Simulation summary

- AlN (aluminium nitride), Al-site Ru (RuAl), charge +2, spin 1/2, about Cs symmetry, nucleus: Al with 4 N at 1.86 to 1.96 Å, 3.05 Å from the atom with the most spin, mean of 2 alike: PBEsol on HSE06 geometries quadrupole coupling constant C_Q(²⁷Al) 8.88 MHz, spin-up minus spin-down electron count in the atom's Voronoi cell 0.003 electrons